WAu2 [Cmcm] | GGA-PBEsol | atomic volume: 16.3 Å^3/atom